Calculated properties

With SevenNet-0 (machine-learned potential), we obtain for Al<sub>3</sub>PAsSb [#44] a bulk elastic modulus of 67 GPa.

Calculations on Sr<sub>2</sub>CaMoO<sub>6</sub> [#225] with DFT (PBEsol) yield a bulk elastic modulus of 127 GPa.

Calculations on Sn<sub>2</sub>GeSiO<sub>8</sub> [#10] with rigid-ion Morse (force field) yield a bulk elastic modulus of 253 GPa.

With DFT (PBEsol), we obtain for BAlNAs [#26] (in the unit cell of BAlNP) a bulk elastic modulus of 202 GPa.

Calculations on MnCuCoNi<sub>5</sub> [#47] with SevenNet-0 (machine-learned potential) yield a bulk elastic modulus of 148 GPa.

With PET-MAD-S 1.6 (machine-learned potential), we obtain for YNi<sub>2</sub>Si<sub>2</sub> [#139] a bulk elastic modulus of 133 GPa.

With MACE-MPA-0 (machine-learned potential), we obtain for Al<sub>4</sub>P<sub>3</sub>Sb [#38] (in the unit cell of Al<sub>4</sub>P<sub>3</sub>As) a bulk elastic modulus of 111 GPa.

With PET-OMat-S (machine-learned potential), we obtain for CdCrS<sub>2</sub> [#160] a bulk elastic modulus of 58 GPa.

Calculations on InGaAlP<sub>3</sub> [#8] with PET-OMat-S+D3(BJ) (machine-learned potential) yield a bulk elastic modulus of 77 GPa.

Calculations on YScAl<sub>2</sub>N<sub>4</sub> [#10] with SevenNet-l3i5 (machine-learned potential) yield a bulk elastic modulus of 184 GPa.

Calculations on TaTiW<sub>2</sub> [#216] with SevenNet-0 (machine-learned potential) yield a bulk elastic modulus of 234 GPa.

Calculations on PbSi<sub>5</sub>C<sub>3</sub>Ge<sub>3</sub> [#156] with PET-OMAD-S (machine-learned potential) yield a bulk elastic modulus of 100 GPa.

Calculations on ZrV<sub>3</sub>N<sub>4</sub> [#221] (in the unit cell of Hf<sub>3</sub>ZrN<sub>4</sub>) with DFT (PBEsol) yield a bulk elastic modulus of 83 GPa.

With MACE-MPA-0 (machine-learned potential), we obtain for MnFeSi<sub>4</sub> [#97] a bulk elastic modulus of 139 GPa.

With SevenNet-0 (machine-learned potential), we obtain for Sr<sub>3</sub>Hf<sub>2</sub>TaO<sub>9</sub> [#164] a bulk elastic modulus of 159 GPa.

Calculations on NaLiNb2Se6 [R3] with MACE-MPA-0+D3(BJ) (machine-learned potential) (remark: doubtful: the cell is unstable against strain in DFT) yield a bulk elastic modulus of 43 GPa.

With PET-MAD-S 1.6 (machine-learned potential), we obtain for InB5N6 [Cm] a bulk elastic modulus of 248 GPa.

Calculations on Na<sub>2</sub>LiInP<sub>2</sub> [#115] with DFT (PBE) yield a bulk elastic modulus of 38 GPa.

With PET-OMat-S (machine-learned potential), we obtain for Zr<sub>4</sub>In<sub>2</sub>BO [#164] a bulk elastic modulus of 92 GPa.

With PW91, we obtain for Zn<sub>4</sub>Te<sub>3</sub>S [#9] (P1 ordered phase, 42% dissimilar pairs) a bulk elastic modulus of 48 GPa.

Calculations on Cs<sub>2</sub>HfCl<sub>6</sub> [#225] with PET-OMat-S+D3(BJ) (machine-learned potential) yield a bulk elastic modulus of 16 GPa.

With MACE-MPA-0 (machine-learned potential), we obtain for LaPb<sub>3</sub> [#221] a bulk elastic modulus of 50 GPa.

Calculations on HfTaNbVO8 [Cmm2] with PET-OMat-S (machine-learned potential) yield a bulk elastic modulus of 196 GPa.

Calculations on VTaCN [P3m1] with SevenNet-0 (machine-learned potential) yield a bulk elastic modulus of 287 GPa.

With MACE-MPA-0 (machine-learned potential), we obtain for Ga<sub>2</sub>AlSbAs<sub>2</sub> [#6] a bulk elastic modulus of 58 GPa.

With PET-MAD-S 1.6+D3(BJ) (machine-learned potential), we obtain for InBNP [P3m1] a bulk elastic modulus of 139 GPa.

With r2SCAN meta-GGA, we obtain for ScGaO<sub>3</sub> [#155] a bulk elastic modulus of 209 GPa.

Calculations on In<sub>2</sub>AlP<sub>2</sub>As [#156] (in the unit cell of In<sub>2</sub>GaP<sub>2</sub>As) with DFT (PBEsol) yield a bulk elastic modulus of 68 GPa.

With revPBE+D3(BJ), we obtain for InAlSb<sub>2</sub> [#115] a bulk elastic modulus of 50 GPa.

With SevenNet-l3i5 (machine-learned potential), we obtain for RuPtCu2Al8 [C2] a bulk elastic modulus of 113 GPa.

Calculations on Rb<sub>2</sub>AgInBr<sub>6</sub> [#225] (in the unit cell of Cs<sub>2</sub>AgInBr<sub>6</sub>) with DFT (PBEsol) yield a bulk elastic modulus of 26 GPa.

As measured, TiN (Fm-3m) has a bulk modulus of 288 GPa (rock salt (B1)). Calculations on rocksalt TiN with CHGNet 0.3.0 (machine-learned potential) yield a bulk elastic modulus of 252 GPa.